Computed values

We ran ωB97M-V//ωB97X-D3(BJ) on gaseous C2F3O (SMILES F[C]1OC1(F)F) (remark: not checked against measurements) and found that its electron affinity (adiabatic) is 2.43 eV. When Lu-doped wurtzite AlN with Lu on 16.7% of cation sites (zero external stress, single Al40Lu8N48 SQS cell, concerted ferroelectric switching via layered hexagonal geometry) is calculated with HSE06 on r2SCAN+rVV10 geometries, the calculated band gap E_g (at the transition state) is 3.59 eV. We ran r2SCAN on polar orthorhombic (Pca21) ZrO2 with Ba on 3.12% of the cation sites and compensating vacancies on 1.56% of the O sites ((001) film at +2% biaxial strain, one quasi-random Zr31BaO63 cell) (remark: not checked against measurements) and found that its unit-cell parameter a is 5.414 angstrom, its unit-cell edge b is 5.176 angstrom and its c-axis lattice parameter is 5.071 angstrom. We ran r2SCAN on an O atom (bonded to 3 In and 1 Ga; 2.86 Å from the defect) at an O vacancy (charge 0; the missing O was bonded to 1 In, 1 Ga and 1 Zn; nearest metals Ga at 1.5 Å, In at 1.9 Å, Zn at 2.5 Å, Ga at 3.4 Å and Zn at 3.5 Å) in In-Ga-Zn oxide (amorphous, 2:1:1 metal atomic ratio) (remark: such values missed their lab check; a learned potential made the glass) and found that its ¹⁷O C_Q is 2.07 MHz and its η_Q is 0.84. We ran r2SCAN on cleavage on the (111) plane of TiC (space group Fm-3m) (cut between atomic planes 1.25 Å apart, with C outermost on one side and Ti on the other) (remark: r2SCAN probably overstates the clean faces' magnetism) and found that its traction at a rigid opening displacement of 1.05 Å is 68.6 GPa, its traction at a rigid opening displacement of 1.4 Å is 49.9 GPa, its traction at a rigid opening displacement of 1.9 Å is 24.6 GPa, its traction at a rigid opening displacement of 2.6 Å is 6.56 GPa and its traction at a rigid opening displacement of 3.6 Å is 1.69 GPa. When an In atom (bonded to 5 O at 2.06 to 2.26 Å) in In-Ga-Zn oxide (amorphous, 4:2:3 metal atomic ratio) (quenched, defect-free, sample ID 3) is calculated with HSE06 on r2SCAN geometries (remark: such values missed their lab check, which had only other elements; a learned potential made the glass), the quadrupole coupling constant C_Q of ¹¹⁵In is -220 MHz. When the reaction AsH3 → AsH2* + H* (with the H going to the surface's O, opening one of the surface's Si-O bonds) on amorphous SiO2 with 4.1×10¹⁴ OH/cm² (1.45 nm² periodic slab model) is calculated with HSE06-D3(BJ)//r2SCAN+rVV10 (remark: r2SCAN+rVV10 missed its lab check on barriers; one patch of a glass that a learned potential made; the slab has a lower form), the activation barrier relative to the adsorbed state is 2.24 eV and the TS energy relative to separated reactants is 1.71 eV. When the transition state for diffusion of O into the Al/Co-terminated CoAl(110) surface (1.5 O atoms/nm², between its most stable site up to 2.15 Å deep and that 2.15 to 4.3 Å deep) is calculated with rev-vdW-DF2, the vibrational wavenumber of O in the frozen host (lower of two modes normal to the path) is 242 cm-1 and the O vibrational frequency (higher of two transverse modes, frozen lattice) is 746 cm-1. We ran HSE06 on interstitial Ti in B-Ta2O5 (space group C2/c) (with the pure elements as reservoirs) (remark: a lower state may be missing; a hybrid suits this metal reservoir poorly; not checked against measurements) and found that its formation energy with the Fermi level at midgap is -6.42 eV, its ground-state defect charge for E_F − E_V = E_g/2 is 4 e, its formation energy at the VBM for charge state +4 is -15.94 eV, its formation energy at the VBM for charge state +3 is -12.56 eV, its formation energy at the VBM for charge state +2 is -8.58 eV and its formation energy at the VBM for charge state +1 is -4.36 eV. When an In atom (bonded to 5 O at 2.09 to 2.21 Å) in In-Ga-Zn oxide (amorphous, 2:2:1 metal atomic ratio) (quenched, defect-free, sample ID 2) is calculated with r2SCAN with semicore states (remark: such values missed their lab check, which had only other elements; a learned potential made the glass), the quadrupole coupling constant C_Q of ¹¹⁵In is -181 MHz. When a Ga atom (neighbours O at 1.88, 1.89, 1.97 and 2.02 Å; H at 1.68 Å; nearest metal Ga at 2.96 Å; 1.68 Å from the defect) at an O vacancy holding two H (charge +1; as two H on metals; the missing O was bonded to 1 In and 3 Ga; nearest metals Ga at 2.1 Å, Ga at 2.3 Å, In at 2.3 Å, Ga at 2.9 Å and In at 3.6 Å) in indium gallium oxide (amorphous, 1 In per 5 Ga) is calculated with HSE06 on r2SCAN geometries (remark: a learned potential made the glass; the structure isn't a minimum in HSE06; this form is never the stable one in HSE06), the site-projected s spin magnetisation (PAW sphere) is 0.001 electrons, the p spin population ρ_p inside the atom's PAW sphere is 0.002 electrons and the d-projected spin population within the atomic PAW sphere is 0.000 electrons. We ran r2SCAN+rVV10 on the band of the bend of GeH bonded to Ge and two Si (2 modes per cell) at the reacting site after the step GeH4(g) → GeH3* + H* (at the two atoms of one dimer (bare Ge and bare Ge)) on Si(001)-2×1 with adsorbed H on all spectator sites (slab model with a cell area of 2.4 nm²) (remark: the product may have lower forms) and found that its lowest harmonic frequency in the band is 560 cm-1 and its harmonic frequency ω of the band's highest-frequency mode is 579 cm-1. When Y-doped rocksalt AlN with 25% of the cation sites substituted (zero pressure, one Al36Y12N48 SQS) is calculated with r2SCAN+rVV10 (remark: not checked against measurements), the unit-cell parameter a is 4.334 angstrom. When an O atom (bonded to 1 Al at 1.82 Å, 2 Ti at 1.99 to 2.23 Å and 1 Hf at 2.08 Å; 1.0 Å outside the electrode's outer plane) in a stack of amorphous HfO2 film with Ti3AlC(001) top and bottom electrodes is calculated with r2SCAN ΔSCF (remark: atoms' shifts narrowly missed their lab check; one small model of the interface; the stack's own moments are left out; the shift's zero is unsure by a few tenths of an eV), the O 1s binding energy shift relative to the average in amorphous HfO2 at 3 to 5.5 Å from the metal is -0.35 eV. When bis(ethylbenzene)molybdenum adsorbed on a full inhibitor layer of acetic acid (bound by AcOH → C2H3O2* + ½ H2; 7.4 per nm²) on clean tungsten (110) surface (1.48 nm² periodic slab model) is calculated with rev-vdW-DF2//r2SCAN+rVV10 (remark: not checked against measurements), the molecular adsorption energy, E(surface + molecule) − E(surface) − E(molecule) is -0.63 eV. When the Nb vacancy at the top of the slip by 1/2[1-11] on (110) in Nb (space group Im-3m) is calculated with PBEsol on r2SCAN geometries (remark: not checked against measurements), the ΔE_seg (site adjacent to the fault plane, nearest position, negative = segregation favored) is -0.697 eV.